Relaxed structures from a DFT study of these cases:
- H2O adsorbed on a full inhibitor layer of butyltrihydroxysilane (bound by Si(nBu)(OH)3 + H* → SiC4H11O2* + H2O; 2.8 per nm²) on amorphous SiO2 with 4.1 OH per nm²
- the reaction C4H11O2Si* + H2O → C4H12O3Si + H* at a full inhibitor layer of butyltrihydroxysilane (bound by Si(nBu)(OH)3 + H* → SiC4H11O2* + H2O; 2.8 per nm²) on amorphous SiO2 with 4.1 OH per nm²

They can include metastable forms and reference structures, such as a clean host or a free molecule. Learned potentials proposed many of the starting structures, and made any amorphous part.

A slab (C16H54O69Si33), relaxed in r2SCAN+rVV10 with the first 34 atoms held:
172
Lattice="12.0481 0 0 -0.1842 12.0409 0 0 0 32.5" pbc="T T F"
H 6.495 8.504 6
H 1.397 2.37 6.221
H 5.891 4.253 6.189
H 11.44 11.547 6.236
O 0.269 11.591 6.618
O 0.771 2.226 6.933
O 8.161 3.645 7.092
H 10.633 4.226 7.212
Si 6.606 3.958 7.436
Si 6.571 8.685 7.449
Si 0.771 0.764 7.654
O 7.192 10.182 7.744
H 2.94 4.14 7.884
Si 9.444 3.98 8.027
O 5.941 2.668 8.148
O 7.549 7.546 8.092
O 5.076 8.57 8.086
O 2.237 0.405 8.21
O 6.488 5.182 8.481
O 9.145 0.083 8.704
O 11.695 0.874 8.784
O 9.067 5.368 8.81
O 3.884 10.753 8.875
O 9.703 2.679 8.951
Si 7.654 6.183 8.968
Si 7.948 10.878 9.001
Si 3.326 0.06 9.347
Si 10.2 1.178 9.301
Si 4.285 9.267 9.312
O 8.806 9.659 9.647
O 2.968 8.441 9.835
O 6.863 11.426 10.101
O 5.329 9.28 10.562
O 2.308 11.819 10.685
Si 3.01 4.317 9.336
O 3.017 5.91 9.505
O 4.475 1.164 9.659
Si 5.362 2.519 9.673
O 4.377 3.749 9.987
O 1.785 3.65 10.155
O 7.307 6.472 10.515
Si 2.827 7.04 10.613
O 6.523 2.636 10.826
O 10.32 1.082 10.897
Si 9.199 9.485 11.212
O 1.391 6.827 11.336
O 10.685 10.022 11.433
O 11.711 3.284 11.515
O 4.11 7.054 11.636
Si 1.28 3.352 11.67
O 9.009 7.979 11.742
Si 7.101 11.492 11.703
O 9.044 3.177 11.818
Si 10.463 2.346 11.896
Si 4.97 8.427 11.933
Si 7.595 2.432 12.031
Si 7.675 7.081 11.958
Si 1.995 0.337 12.115
O 7.951 0.863 12.05
O 8.173 10.363 12.106
O 1.961 1.964 12.167
O 0.284 11.912 12.274
O 6.402 7.947 12.526
O 1.631 4.609 12.663
Si 11.468 10.632 12.706
O 5.848 11.32 12.707
Si 1.094 6.148 12.797
O 3.982 9.288 12.875
O 8.025 5.925 13.007
O 0.426 9.444 13.129
O 2.697 11.647 13.26
O 10.729 1.832 13.385
H 4.64 5.819 13.406
O 11.615 6.176 13.37
O 7.162 2.758 13.561
H 9.431 3.821 13.799
O 1.852 7.188 13.811
O 10.403 11.203 13.808
Si 3.333 10.32 13.954
O 4.931 5.228 14.108
H 4.193 3.401 14.309
Si 1.103 8.563 14.317
O 3.851 2.495 14.401
H 7.931 10.255 14.38
Si 5.939 11.292 14.361
Si 10.383 0.663 14.451
Si 8.482 5.684 14.547
O 9.295 4.268 14.642
O 8.833 0.942 14.826
H 4.575 1.974 14.771
O 6.254 0.757 14.912
Si 7.469 1.829 14.895
Si 11.214 6.642 14.917
O 2.253 9.543 14.892
O 7.104 10.301 14.87
O 4.522 10.786 14.925
H 2.263 2.322 14.99
O 9.602 6.779 15.004
O 11.876 8.116 15.209
O 1.355 2.482 15.348
H 5.697 8.244 15.28
O 7.2 5.707 15.499
Si 5.555 5.823 15.514
O 11.372 0.782 15.693
H 4.058 7.754 15.731
C 5.12 7.566 15.917
O 11.859 5.628 15.985
O 7.359 2.679 16.229
H 1.888 3.884 16.21
H 2.074 11.735 16.31
Si 0.608 1.504 16.431
H 9.737 3.843 16.436
O 2.204 4.688 16.68
O 5.076 4.781 16.68
H 4.108 4.715 16.8
C 1.749 0.23 17.117
Si 1.017 5.716 17.129
O 1.786 7.168 17.055
O 9.622 3.462 17.321
H 6.108 9.884 17.271
H 7.754 11.993 17.285
H 9.597 0.49 17.432
C 5.439 7.845 17.398
H 4.377 9.714 17.43
H 9.994 10.054 17.412
H 8.309 9.558 17.478
H 0.087 10.738 17.479
O 0.027 2.395 17.648
H 11.162 2.745 17.595
H 6.449 7.489 17.642
H 1.458 7.856 17.641
H 2.537 0.758 17.669
Si 8.075 3.002 17.678
C 5.33 9.314 17.788
H 6.405 4.446 17.91
H 2.303 9.708 17.863
C 8.7 0.257 18.014
H 4.754 7.258 18.02
C 0.859 11.275 18.042
H 10.242 5.825 18.147
C 9.159 9.863 18.093
O 7.221 4.184 18.375
H 9.43 9.019 18.728
C 1.81 10.265 18.668
C 8.221 1.508 18.758
C 0.23 5.452 18.781
H 11.024 7.23 18.837
H 0.333 11.82 18.834
H 0.118 4.375 18.936
C 10.917 6.143 18.946
C 8.828 11.107 18.909
H 0.253 8.827 19.145
H 7.262 1.318 19.25
H 2.613 10.793 19.192
C 5.45 9.509 19.293
H 8.925 1.757 19.563
H 0.925 5.796 19.557
C 1.105 9.317 19.629
H 5.418 10.565 19.57
H 7.974 10.907 19.565
H 9.668 11.361 19.566
H 8.242 6.324 19.652
H 6.389 9.092 19.667
H 4.637 9 19.819
H 1.774 8.541 20.009
C 10.255 5.84 20.286
H 10.098 4.757 20.354
C 8.929 6.566 20.466
H 9.075 7.649 20.481
H 0.702 9.858 20.488
H 10.942 6.102 21.098
H 8.443 6.287 21.402

A slab (C16H54O69Si33), relaxed in r2SCAN+rVV10 with the first 34 atoms held:
172
Lattice="12.0481 0 0 -0.1842 12.0409 0 0 0 32.5" pbc="T T F"
H 6.495 8.504 6
H 1.397 2.37 6.221
H 5.891 4.253 6.189
H 11.44 11.547 6.236
O 0.269 11.591 6.618
O 0.771 2.226 6.933
O 8.161 3.645 7.092
H 10.633 4.226 7.212
Si 6.606 3.958 7.436
Si 6.571 8.685 7.449
Si 0.771 0.764 7.654
O 7.192 10.182 7.744
H 2.94 4.14 7.884
Si 9.444 3.98 8.027
O 5.941 2.668 8.148
O 7.549 7.546 8.092
O 5.076 8.57 8.086
O 2.237 0.405 8.21
O 6.488 5.182 8.481
O 9.145 0.083 8.704
O 11.695 0.874 8.784
O 9.067 5.368 8.81
O 3.884 10.753 8.875
O 9.703 2.679 8.951
Si 7.654 6.183 8.968
Si 7.948 10.878 9.001
Si 3.326 0.06 9.347
Si 10.2 1.178 9.301
Si 4.285 9.267 9.312
O 8.806 9.659 9.647
O 2.968 8.441 9.835
O 6.863 11.426 10.101
O 5.329 9.28 10.562
O 2.308 11.819 10.685
Si 3.009 4.316 9.333
O 2.986 5.906 9.491
O 4.466 1.17 9.667
Si 5.361 2.523 9.67
O 4.377 3.755 9.985
O 1.799 3.62 10.161
O 7.329 6.46 10.523
Si 2.837 7.038 10.608
O 6.513 2.635 10.825
O 10.332 1.083 10.9
Si 9.194 9.484 11.215
O 1.407 6.814 11.348
O 10.68 10.035 11.438
O 11.733 3.266 11.533
O 4.126 7.051 11.597
Si 1.296 3.35 11.676
O 9.016 7.98 11.749
Si 7.106 11.505 11.701
O 9.044 3.187 11.762
Si 10.45 2.357 11.892
Si 4.981 8.4 11.93
O 7.954 0.878 12.047
Si 7.604 2.453 12.018
Si 7.685 7.067 11.973
Si 1.999 0.324 12.114
O 8.174 10.373 12.107
O 2.024 1.968 12.209
O 0.283 11.936 12.283
O 6.423 7.953 12.522
O 1.66 4.595 12.674
Si 11.458 10.652 12.708
O 5.846 11.343 12.7
Si 1.135 6.144 12.814
O 4 9.281 12.875
O 8.053 5.919 13.031
O 0.424 9.473 13.138
O 2.722 11.656 13.255
O 10.719 1.868 13.395
O 11.657 6.136 13.404
H 3.605 2.327 13.519
O 7.146 2.787 13.538
O 1.863 7.211 13.816
O 10.395 11.235 13.805
Si 3.359 10.314 13.948
H 10.014 4.019 14.15
H 4.657 4.408 14.147
O 4.982 5.322 14.151
Si 1.114 8.583 14.313
O 3.889 2.558 14.413
H 7.944 10.298 14.368
Si 5.946 11.322 14.352
Si 10.36 0.69 14.451
H 4.592 1.926 14.637
Si 8.509 5.659 14.567
O 9.266 4.207 14.725
O 8.808 0.963 14.812
O 6.226 0.802 14.877
Si 7.457 1.871 14.877
Si 11.249 6.654 14.935
O 2.264 9.563 14.888
O 7.124 10.354 14.869
O 4.535 10.802 14.922
O 9.638 6.763 14.986
H 2.249 2.285 15.15
O 11.893 8.133 15.212
H 5.804 8.241 15.324
O 1.345 2.478 15.468
O 7.258 5.674 15.554
Si 5.605 5.819 15.571
O 11.334 0.805 15.706
H 4.149 7.767 15.72
O 11.877 5.643 16.017
C 5.202 7.577 15.954
O 7.334 2.689 16.23
H 1.893 3.9 16.32
H 1.965 11.668 16.368
Si 0.55 1.482 16.512
H 9.664 3.876 16.559
O 2.202 4.709 16.781
O 5.107 4.825 16.783
H 4.139 4.771 16.897
O 1.768 7.196 17.124
C 1.678 0.188 17.182
Si 1.007 5.742 17.192
H 9.965 10.03 17.205
H 7.699 11.936 17.191
H 8.288 9.505 17.265
H 6.088 9.935 17.323
H 9.534 0.449 17.355
O 9.563 3.425 17.414
C 5.461 7.88 17.439
H 4.356 9.725 17.415
H 0.022 10.707 17.622
H 2.494 0.71 17.699
O 12.002 2.359 17.726
H 11.087 2.711 17.672
Si 8.01 2.938 17.715
H 6.468 7.549 17.725
H 1.439 7.884 17.708
C 5.303 9.349 17.813
C 8.643 0.178 17.929
C 9.14 9.794 17.885
H 6.354 4.396 17.982
H 4.767 7.285 18.044
H 2.277 9.715 17.994
H 10.205 5.861 18.139
C 0.805 11.263 18.151
O 7.145 4.078 18.459
H 9.431 8.923 18.474
C 8.151 1.393 18.724
C 0.176 5.472 18.82
H 10.983 7.258 18.848
C 1.773 10.276 18.789
C 8.795 10.99 18.765
H 0.295 11.833 18.937
H 0.052 4.394 18.963
C 10.865 6.172 18.954
H 7.189 1.177 19.2
H 0.257 8.803 19.298
C 5.357 9.555 19.32
H 2.569 10.828 19.301
H 7.949 10.744 19.415
H 9.636 11.226 19.429
H 8.847 1.611 19.545
H 0.853 5.804 19.618
H 8.17 6.356 19.6
H 5.317 10.613 19.591
H 6.277 9.137 19.739
H 4.52 9.052 19.811
C 1.09 9.333 19.771
H 1.781 8.59 20.174
H 10.003 4.794 20.343
C 10.169 5.875 20.277
C 8.843 6.609 20.422
H 8.992 7.692 20.424
H 0.667 9.886 20.612
H 10.838 6.135 21.105
H 8.34 6.343 21.353

A slab (C16H52O68Si33), relaxed in r2SCAN+rVV10 with the first 34 atoms held:
169
Lattice="12.0481 0 0 -0.1842 12.0409 0 0 0 32.5" pbc="T T F"
H 6.495 8.504 6
H 1.397 2.37 6.221
H 5.891 4.253 6.189
H 11.44 11.547 6.236
O 0.269 11.591 6.618
O 0.771 2.226 6.933
O 8.161 3.645 7.092
H 10.633 4.226 7.212
Si 6.606 3.958 7.436
Si 6.571 8.685 7.449
Si 0.771 0.764 7.654
O 7.192 10.182 7.744
H 2.94 4.14 7.884
Si 9.444 3.98 8.027
O 5.941 2.668 8.148
O 7.549 7.546 8.092
O 5.076 8.57 8.086
O 2.237 0.405 8.21
O 6.488 5.182 8.481
O 9.145 0.083 8.704
O 11.695 0.874 8.784
O 9.067 5.368 8.81
O 3.884 10.753 8.875
O 9.703 2.679 8.951
Si 7.654 6.183 8.968
Si 7.948 10.878 9.001
Si 3.326 0.06 9.347
Si 10.2 1.178 9.301
Si 4.285 9.267 9.312
O 8.806 9.659 9.647
O 2.968 8.441 9.835
O 6.863 11.426 10.101
O 5.329 9.28 10.562
O 2.308 11.819 10.685
Si 3.011 4.312 9.333
O 3.005 5.905 9.473
O 4.473 1.165 9.663
Si 5.363 2.518 9.671
O 4.378 3.748 9.986
O 1.793 3.639 10.17
O 7.334 6.462 10.522
Si 2.859 7.031 10.594
O 6.528 2.633 10.821
O 10.321 1.081 10.904
Si 9.225 9.486 11.202
O 1.424 6.804 11.327
O 10.713 10.036 11.408
O 11.73 3.243 11.563
O 4.154 7.032 11.578
Si 1.301 3.33 11.682
O 9.052 7.978 11.727
Si 7.103 11.468 11.704
Si 10.462 2.323 11.932
O 9.044 3.155 11.864
Si 4.99 8.394 11.928
Si 7.583 2.416 12.036
Si 7.7 7.102 11.954
Si 2.028 0.32 12.133
O 7.934 0.849 12.054
O 8.206 10.366 12.1
O 2.006 1.954 12.203
O 0.317 11.9 12.326
O 6.458 8.011 12.488
O 1.625 4.585 12.69
Si 11.477 10.617 12.705
O 5.861 11.265 12.713
Si 1.12 6.14 12.782
O 3.969 9.247 12.852
O 8.044 5.974 13.038
O 0.413 9.411 13.135
O 2.759 11.634 13.258
O 10.741 1.795 13.426
O 11.642 6.194 13.354
O 7.125 2.749 13.559
O 1.887 7.173 13.805
O 10.382 11.172 13.789
H 9.129 3.805 13.879
Si 3.37 10.284 13.943
Si 1.129 8.55 14.314
H 7.928 10.174 14.303
Si 5.959 11.24 14.369
Si 10.309 0.609 14.453
O 4.861 6.5 14.472
H 3.906 6.635 14.497
Si 8.473 5.782 14.589
O 9.226 4.327 14.685
O 8.768 0.936 14.795
H 0.381 2.991 14.827
O 6.209 0.708 14.907
Si 7.385 1.802 14.893
Si 11.267 6.634 14.913
O 2.267 9.538 14.881
O 7.162 10.292 14.873
O 4.563 10.679 14.937
O 9.667 6.797 15.041
O -0.113 8.093 15.243
O 1.025 2.524 15.372
O 7.213 5.954 15.543
O 11.226 0.684 15.759
O -0.087 5.581 15.925
Si 5.649 6.325 15.896
H 2.004 3.793 16.028
H 2.078 11.992 16.13
O 7.302 2.66 16.224
H 6.126 8.656 16.397
Si 0.403 1.478 16.504
H 9.626 3.853 16.459
O 2.341 4.611 16.451
H 4.138 4.826 16.674
O 5.091 5.034 16.736
O 2.005 7.084 16.847
C 5.58 7.86 16.914
H 4.527 8.177 16.92
C 1.757 0.347 17.017
Si 1.201 5.658 16.981
O 9.529 3.478 17.349
H 9.477 0.509 17.41
H 0.347 10.638 17.351
H 7.655 11.937 17.384
H 1.792 7.771 17.486
H 2.699 9.884 17.529
H 10.089 10.128 17.504
H 2.51 0.938 17.552
H 8.423 9.566 17.572
H 11.002 2.686 17.729
Si 7.978 2.997 17.686
O 11.87 2.233 17.808
H 6.308 4.456 17.883
C 1.078 11.242 17.905
C 8.629 0.26 18.054
H 10.517 5.729 18.21
C 9.258 9.918 18.184
O 7.108 4.172 18.368
H 7.155 7.496 18.355
C 6.082 7.72 18.354
C 2.196 10.33 18.395
C 0.55 5.365 18.681
H 6.28 9.835 18.681
C 8.14 1.517 18.782
H 0.46 4.282 18.816
H 5.6 6.865 18.841
H 9.561 9.097 18.838
H 0.54 11.65 18.768
H 11.326 7.12 18.904
H 0.827 8.716 18.899
H 2.958 10.928 18.906
C 11.244 6.028 18.972
C 8.872 11.163 18.973
C 5.823 8.974 19.182
H 4.746 9.172 19.191
H 7.19 1.325 19.29
C 1.676 9.252 19.339
H 1.302 5.697 19.408
H 8.852 1.788 19.574
H 2.446 8.523 19.605
H 9.718 11.499 19.584
H 8.062 10.93 19.671
H 8.601 6.006 19.876
C 10.689 5.653 20.34
H 1.302 9.69 20.267
H 10.593 4.561 20.387
C 9.342 6.304 20.62
H 9.428 7.393 20.595
H 7.421 8.704 20.62
C 6.341 8.86 20.608
H 11.413 5.931 21.114
H 5.884 8.011 21.123
H 6.126 9.759 21.191
H 8.957 6.027 21.603

A slab (C12H42O66Si32), relaxed in r2SCAN+rVV10 with the first 34 atoms held:
152
Lattice="12.0481 0 0 -0.1842 12.0409 0 0 0 32.5" pbc="T T F"
H 6.495 8.504 6
H 1.397 2.37 6.221
H 5.891 4.253 6.189
H 11.44 11.547 6.236
O 0.269 11.591 6.618
O 0.771 2.226 6.933
O 8.161 3.645 7.092
H 10.633 4.226 7.212
Si 6.606 3.958 7.436
Si 6.571 8.685 7.449
Si 0.771 0.764 7.654
O 7.192 10.182 7.744
H 2.94 4.14 7.884
Si 9.444 3.98 8.027
O 5.941 2.668 8.148
O 7.549 7.546 8.092
O 5.076 8.57 8.086
O 2.237 0.405 8.21
O 6.488 5.182 8.481
O 9.145 0.083 8.704
O 11.695 0.874 8.784
O 9.067 5.368 8.81
O 3.884 10.753 8.875
O 9.703 2.679 8.951
Si 7.654 6.183 8.968
Si 7.948 10.878 9.001
Si 3.326 0.06 9.347
Si 10.2 1.178 9.301
Si 4.285 9.267 9.312
O 8.806 9.659 9.647
O 2.968 8.441 9.835
O 6.863 11.426 10.101
O 5.329 9.28 10.562
O 2.308 11.819 10.685
Si 3.014 4.306 9.334
O 3.023 5.901 9.47
O 4.474 1.162 9.661
Si 5.364 2.514 9.667
O 4.379 3.741 9.989
O 1.795 3.634 10.171
O 7.345 6.456 10.527
Si 2.862 7.028 10.586
O 6.54 2.624 10.798
O 10.331 1.074 10.899
Si 9.212 9.493 11.209
O 1.419 6.798 11.299
O 10.69 10.062 11.437
O 11.742 3.235 11.58
O 4.147 7.038 11.586
Si 1.313 3.324 11.689
O 9.055 7.984 11.728
Si 7.094 11.482 11.706
O 9.053 3.154 11.837
Si 10.469 2.314 11.927
Si 5.003 8.392 11.927
Si 7.589 2.421 12.019
Si 7.718 7.086 11.965
Si 2.022 0.314 12.134
O 7.949 0.854 12.053
O 8.174 10.357 12.105
O 2.018 1.947 12.206
O 0.313 11.899 12.348
O 6.46 7.982 12.495
O 1.659 4.59 12.677
Si 11.448 10.637 12.741
O 5.848 11.315 12.719
Si 1.14 6.14 12.759
O 4.012 9.241 12.886
O 8.105 5.974 13.046
O 0.365 9.419 13.186
O 2.757 11.621 13.251
O 10.707 1.779 13.417
O 11.67 6.174 13.351
O 7.101 2.781 13.519
H 9.265 3.792 13.678
O 1.906 7.189 13.764
O 10.351 11.197 13.824
Si 3.382 10.289 13.951
O 4.995 6.053 14.338
H 4.078 6.345 14.315
Si 1.137 8.543 14.315
H 7.886 10.209 14.282
Si 5.943 11.314 14.378
Si 10.252 0.64 14.474
O 9.369 4.222 14.536
Si 8.589 5.651 14.563
O 8.725 0.994 14.839
O 6.179 0.785 14.908
Si 7.359 1.89 14.895
Si 11.336 6.571 14.926
O 2.275 9.534 14.88
O 7.148 10.366 14.88
O 4.553 10.732 14.95
H 0.227 3.376 15.057
O 9.742 6.681 15.099
O 0.842 2.69 15.35
O -0.063 8.035 15.275
O 7.334 5.745 15.541
O 11.15 0.724 15.799
Si 5.741 6.014 15.795
O 0.056 5.514 15.889
H 2.066 3.752 16.031
H 6.013 8.38 16.054
H 2.226 0.271 16.166
O 7.338 2.776 16.221
H 6.595 3.386 16.401
Si 0.26 1.641 16.487
O 2.441 4.516 16.516
O 5.294 4.678 16.647
H 4.334 4.514 16.678
C 5.521 7.619 16.674
H 4.454 7.868 16.658
O 2.141 7.038 16.778
Si 1.325 5.627 16.96
C 1.679 0.617 17.052
H 1.937 7.748 17.393
H 2.732 10.191 17.416
H 0.342 10.853 17.358
H 2.382 1.252 17.605
O 11.64 2.445 17.742
H 10.698 2.629 17.698
C 1.071 11.459 17.909
H 7.114 7.443 18.132
C 6.05 7.707 18.107
H 6.423 9.82 18.094
H 10.586 5.73 18.283
C 2.24 10.57 18.318
H 11.435 7.251 18.365
H 4.811 9.382 18.608
C 0.65 5.497 18.674
H 5.54 6.969 18.738
H 0.975 8.854 18.747
C 5.865 9.099 18.702
C 11.374 6.258 18.832
H 2.991 11.17 18.842
H 0.552 11.813 18.807
H 0.513 4.448 18.948
C 1.797 9.414 19.209
H 1.401 5.904 19.363
H 2.615 8.722 19.424
H 8.821 6.645 19.922
H 9.7 8.172 19.951
C 6.297 9.195 20.158
H 1.414 9.775 20.166
C 10.949 6.435 20.285
H 7.356 8.955 20.27
C 9.632 7.185 20.416
H 6.138 10.197 20.559
H 10.873 5.45 20.758
H 11.74 6.972 20.822
H 5.735 8.493 20.78
H 9.349 7.328 21.46
